Computed values

Crystal	Space group	Theory	Remark	Total magnetic moment per atom [μ_B/atom]
trigonal zirconium titanium carbide ZrTi₃C₂	P3̄m1, No. 164	DFT (r2SCAN)	-	0.07
rhombohedral Sc₄Ir₃ intermetallic	R3̄m, No. 166	DFT (r2SCAN)	-	0.00
trigonal calcium indium carbide CaIn₂C₂	P3̄m1, No. 164	DFT (r2SCAN)	-	0.00
tetragonal ScMnPt₂ intermetallic	P4/mmm, No. 123	DFT (r2SCAN)	-	0.00
triclinic Pd₁₃Ga₂ intermetallic	P1̄, No. 2	DFT (r2SCAN)	-	0.00
K2NaOBr	P4/mmm	DFT (r2SCAN)	-	0.00
tetragonal praseodymium iron boride PrFe₂B₂	I4/mmm, No. 139	r²SCAN+rVV10	4f moments left out	0.53
rhombohedral sodium bismuth titanium oxide NaBiTi₂O₆	R3, No. 146	DFT (r2SCAN)	-	0.00
monoclinic FeP₂O₆	C2/c, No. 15	r²SCAN+U	-	0.00
orthorhombic gallium tin oxide Ga₄SnO₇	Pmn2₁, No. 31	DFT (r2SCAN)	-	0.00
tetragonal AlCrSbO₆	P4₂nm, No. 102	hybrid DFT (HSE06)	-	0.00
tetragonal magnesium zinc selenide MgZnSe₂	P4̄m2, No. 115	r²SCAN+rVV10	-	0.00